r2SCANh run on HgAg2GeTeSSe2 (#1) (remark: doubtful: it includes the strain energy of another functional's geometry) finished: Ag2HgGeS2Se2–Ag2HgGeTe2Se2 mixing energy (C2 endmembers as reference) = 6.522 meV/atom